crystal; space group; system; functional; result; observed
orthorhombic Ag2Na4Br5Cl; Cmmm, orthorhombic; -; DFT-r2SCAN; "density ρ 4.127 g/cm³; average nearest-neighbour interatomic distance 2.835 Å; unit cell dimension a 5.862 Å; b-axis length 17.40 Å; c 5.861 Å; average distance from Cl to its 6 nearest neighbors 2.868 Å"; -
SiSSe; Cc; -; DFT-r2SCAN; "density ρ 3.147 g/cm³; average nearest-neighbour interatomic distance 2.189 Å; unit cell dimension a 8.092 Å; b-axis length 8.151 Å; c 5.915 Å; angle between the a and c axes of the conventional cell 131.2 degrees"; SiSSe (phase not stated): density = 2.63 g/cm³ (orthorhombic, shock-synthesised)
RbVOBrCl3; P1; -; DFT-PBEsol; "density ρ 3.066 g/cm³; average nearest-neighbour interatomic distance 2.234 Å; unit cell dimension a 4.724 Å; b-axis length 6.333 Å; c 6.952 Å; mean nearest-neighbour (NN) separation for bromine 2.407 Å"; -
cubic intermetallic Ti3W; Pm-3n, cubic; -; DFT-r2SCAN; "density ρ 8.201 g/cm³; average nearest-neighbour interatomic distance 2.625 Å; unit cell dimension a 5.099 Å; mean Ti-site bond distance (CN = 14) 2.963 Å"; -
cubic intermetallic MnRh2Ga; Fm-3m, cubic; -0.75% uniaxial strain parallel to [001]; DFT-r2SCAN; "density ρ 10.08 g/cm³; average nearest-neighbour interatomic distance 2.605 Å; shortest center-to-vertex distance in the Mn coordination polyhedron 2.605 Å; maximum distance from Mn to its first-shell neighbors 2.605 Å; mean strain normal to the load axis 0.259 %"; -
K4CdBi2; R-3m; -; DFT-r2SCAN; "density ρ 3.463 g/cm³; average nearest-neighbour interatomic distance 3.256 Å; unit cell dimension a 6.142 Å; c 30.24 Å; avg. 1NN shell distance (Bi site) 2.737 Å"; -
MgCdPt2O6; R3; -; DFT-r2SCAN; "density ρ 9.261 g/cm³; average nearest-neighbour interatomic distance 2.043 Å; unit cell dimension a 5.357 Å; c 13.48 Å; mean Cd-site bond distance (CN = 6) 2.301 Å"; -
cubic zirconium zinc carbide Zr3ZnC; Pm-3m, cubic; -; DFT-r2SCAN; "density ρ 6.367 g/cm³; average nearest-neighbour interatomic distance 2.440 Å; unit cell dimension a 4.507 Å; mean Zn-site bond distance (CN = 12) 3.187 Å"; -
MgTe; Fm-3m; +0.5% biaxial strain in the (001) plane; DFT-r2SCAN; "density ρ 4.770 g/cm³; average nearest-neighbour interatomic distance 2.963 Å; shortest center-to-vertex distance in the Mg coordination polyhedron 2.963 Å; maximum distance from Mg to its first-shell neighbors 2.987 Å; lattice strain Δd/d_0 of the (001) planes -0.292 %"; unstrained MgTe (phase not stated): density = 3.86 g/cm³
orthorhombic intermetallic SrYGa2; Amm2, orthorhombic; -; DFT-PBEsol; "density ρ 4.961 g/cm³; average nearest-neighbour interatomic distance 2.866 Å; unit cell dimension a 4.160 Å; b-axis length 4.350 Å; c 11.69 Å; mean Y-site bond distance (CN = 6) 3.075 Å"; -
magnesium aluminate spinel; Fd-3m, cubic; +1% uniaxial strain parallel to [110]; DFT-r2SCAN; "density ρ 3.560 g/cm³; average nearest-neighbour interatomic distance 1.917 Å; shortest center-to-vertex distance in the O coordination polyhedron 1.912 Å; maximum distance from O to its first-shell neighbors 1.947 Å; mean strain normal to the load axis -0.266 %"; unstrained MgAl2O4 (spinel, Fd-3m): density = 3.6 g/cm³ (298 K)
trigonal indium gallium antimonide In5GaSb6; P3m1, trigonal; -; DFT-r2SCAN; "density ρ 5.559 g/cm³; average nearest-neighbour interatomic distance 2.793 Å; unit cell dimension a 4.576 Å; c 22.64 Å; mean Sb-site bond distance (CN = 4) 2.812 Å"; -